Calculated properties

[HSE06 + a hydrogenic model with r2SCAN's band mass] indium phosphide InP, substitutional C impurity at the P site (C_P) (remark: not checked against measurements): charge-state transition level (0/-) referenced to the VBM = 0.04 eV, charge-state transition level (0/-) under the CBM = 1.37 eV; vs measured: InP (F-43m): defect level above the valence band 41.3 meV (for C, acceptor, P site), defect level above the valence band 41 meV (for C, acceptor, P site)